DFT results

When AlGaBSb3 (Cm, monoclinic) (P1-ordered, unlike-pair fraction 57%) is calculated with HSE06, the crystal density is 5.231 g/cc, the mean nearest-neighbor separation is 2.433 angstrom, the unit cell dimension a is 7.141 angstrom, the unit cell dimension b is 12.38 angstrom, the unit-cell edge length c is 7.201 angstrom and the cell angle beta (conventional cell) is 109.4 degrees.